compound & space group & theory & remark & result \\
\hline
Cd3Zn3S4Se2 & P3m1 & TASK & - & electron effective mass 0.20 electron masses \\
LaY3O4F4 & I4mm, No. 107 & r²SCAN & - & mean electronic relative permittivity 3.264; long-wavelength refractive index (mean over directions) 1.807; birefringence (extraordinary less ordinary index) -0.120 \\
La3Te2S & P-3m1, No. 164 & HISS & - & bulk modulus 68 GPa \\
Cd2Sn4Se5Te & P3m1 & HSE06 & doubtful & calculated smallest direct gap 0.293 eV \\